Computed values

B3LYP-D4/C-PCM with 12 explicit outer waters gives [Co(NO<sub>3</sub>)(OH)(H<sub>2</sub>O)<sub>4</sub>](aq) (octahedral, quartet, ligand bound by 1 O; ligand, in any protonation state: nitrate) a mean coordination bond length ⟨Co–O_lig⟩ of 2.232 angstrom, a Co–O(H) bond length (avg.) of 2.011 angstrom, an average Co–OH₂ bond length of 2.160 angstrom, a number of H-bonds donated by the solute to the outer waters of 7 and a number of hydrogen bonds donated to the solute by outer-shell water molecules of 7.

RPBE on r2SCAN geometries predicts that one impact of a neutral 15 eV Ar atom on clean Ru(0001) (incident along the normal, aimed at a point 0.1 Å from the middle of the widest gap between the top atoms, on a line that passes 1.46 Å from Ru at the top and 1.58 Å from Ru at the top, slab at 0 K, at the moment of the greatest force on the projectile) (remark: not checked against measurements; one trajectory, not a mean) has a potential energy with respect to the substrate at rest and the projectile at infinite separation of 11.77 eV.

ωB97M-V/SMD//B3LYP-D4 with no outer waters and a literature proton hydration energy gives the aqueous acid–base equilibrium [VOF<sub>3</sub>(H<sub>2</sub>O)<sub>2</sub>] ⇌ H⁺ + [VOF<sub>3</sub>(OH)(H<sub>2</sub>O)]⁻ (remark: this method missed its lab check; the method's mean absolute error on like measurements is 4.1 log units) an acid dissociation constant (pKa) at 25 °C of -1.0 and a ΔG° of reaction at 25 °C of -5.6 kJ mol⁻¹.

HSE06 hybrid DFT gives an N vacancy with added 2 F near the interface of Si3N4 on Si(001) (0.1 angstroms inside the silicon from interface 1) (remark: one site in one model) a total spin magnetisation in charge state 0 of 1 μB and a largest Hirshfeld-projected spin on any one atom, an Si atom, charge state 0 of 0.50 μB.

HSE06 hybrid DFT predicts that anti-CdI2-type dititanium oxide (r2SCAN lattice parameters and atomic positions) has an average Fermi velocity of 6.08 ×10⁵ m/s.

RPA+rSE@PBEsol//r2SCAN+rVV10 gives HBr adsorbed on fluorinated α-Al2O3(0001), with 15.3 bridging F per nm² (coverage 0.73 per nm², intact) (remark: not checked against measurements) an adsorption energy, defined as E(adsorbate/surface) − E(surface) − E(free adsorbate) of -0.13 eV.

HSE06 hybrid DFT gives vanadium replacing Zn in B4 zinc oxide (charge +2, spin 1/2, about Cs symmetry, nucleus: O with 1 V at 1.81 Å and 3 Zn at 2.09 to 2.13 Å, 1.81 Å from the atom with the most spin, mean of 2 alike) a smallest-magnitude principal value of the ¹⁷O hyperfine tensor of 8.00 MHz, a ¹⁷O principal hyperfine coupling constant (middle by magnitude) of -9.47 MHz, a ¹⁷O HFC principal value A<sub>ii</sub> (greatest in magnitude) of 9.82 MHz and a core correction A<sub>1c</sub> to the ¹⁷O Fermi-contact hyperfine coupling of -0.01 MHz.

rev-vdW-DF2 predicts that CCHCHCHCHCC* + O* -> CCCHCHCHCC* + OH* on Mo (110) (remark: this method missed its lab check) has a transition-state energy relative to the separately adsorbed reactants of 2.00 eV.

rev-vdW-DF2 predicts that the reaction CoH(PF3)4(g) + AlH3(N(CH3)3)(g) → CoAl(s) + N(CH3)3(g) + 4 PF3(g) + 2 H2(g) (remark: this method missed its lab check, putting depositions too far uphill) has a reaction energy from total electronic energies of 0.90 eV, a Gibbs reaction energy at 200 °C, all gases at 1 bar each of -2.87 eV, a Gibbs reaction energy at 300 °C, all gases at 1 bar each of -3.58 eV and a Gibbs reaction energy at 400 °C, all gases at 1 bar each of -4.29 eV.

B2GP-PLYP-D3(BJ)//ωB97X-D3(BJ) gives electron-impact ion-pair formation from gas-phase C<sub>2</sub>F<sub>3</sub>Br giving C<sub>2</sub>F<sub>3</sub>⁺ and Br⁻ (parent molecule: bromotrifluoroethylene) (remark: not checked against measurements; a ground state's spin is unsure) an E<sub>th</sub> (thermochemical, 0 K) of 10.15 eV.

rev-vdW-DF2 with HSE06 band edges gives La on Mg's site in MgZn7Se8 (F-43m) (an ordered alloy, with the pure elements as reservoirs) (remark: not checked against measurements) a defect formation energy at mid-gap of -0.16 eV and a favoured charge state with the Fermi energy at the middle of the band gap of 1 e.

r2SCAN+rVV10 predicts that atomic H adsorbed on bare AlN(10-10) (coverage 1.08 per nm²) has an E<sub>def</sub>(surface) of 0.95 eV, an adsorbate-slab interaction energy, excluding deformation energies of -3.55 eV, a non-local dispersion part of the adsorption energy of -0.04 eV, a zero-point vibrational energy difference upon adsorption of 0.31 eV and a harmonic wavenumber of the highest-frequency adsorbate mode of 3331 1/cm.

ωB97M-V//ωB97X-D3(BJ) gives gaseous Ru(acac)(CO)2⁻ (anion of: (acetylacetonato)dicarbonylruthenium) a ground-state spin multiplicity (2S + 1) of 1.

DFT-LDA predicts that ZrO<sub>2</sub> (Pca2₁) doped with Ti at 6.25% of the cation sublattice ((111) film, -1% biaxial strain, Zr<sub>30</sub>Ti<sub>2</sub>O<sub>64</sub> SQS cell, homogeneous polarization switching with polar and spacer layers interchanged) (remark: not checked against measurements) has an energy barrier for polarization reversal of 38.4 meV per formula unit, a ΔE between final and initial polarization states, E<sub>final</sub> − E<sub>initial</sub>, with dopants kept on their original sites of 0.0 meV per formula unit and a spontaneous polarization P<sub>s</sub> (half the switched charge along c) of 59.6 μC cm⁻².

r2SCAN meta-GGA predicts that Sn-doped GaN (P63mc, 2.78% of Ga sites substituted, 1.2×10²¹ cm⁻³) (without spin-orbit coupling, periodic arrangement of neutral dopant atoms, undoped bulk r2SCAN cell dimensions) (remark: the same calculation in HSE06 missed its lab check) has an optical band gap widening of the undoped host with the same number of electrons in the rigid-band model of 1.526 eV, an optical effective mass of the undoped host in the rigid-band approximation at the same electron concentration of 0.463 m0 and an unscreened intraband plasma energy ħω_p of the dopant-free host with the Fermi level rigidly shifted to the same electron density of 1.91 eV.

RPBE//rev-vdW-DF2 predicts that WCl<sub>6</sub>(g) + 5 SiH<sub>2</sub>Cl<sub>2</sub>(g) → WSi<sub>2</sub>(s) + 3 SiCl<sub>2</sub>(g) + 10 HCl(g) (remark: this method missed its lab check, putting depositions too far uphill) has a reaction energy from total electronic energies of 6.70 eV, a Gibbs reaction energy at 200 °C, all gases at 1 bar each of 1.78 eV, a Gibbs reaction energy at 300 °C, all gases at 1 bar each of 0.83 eV and a Gibbs reaction energy at 400 °C, all gases at 1 bar each of -0.12 eV.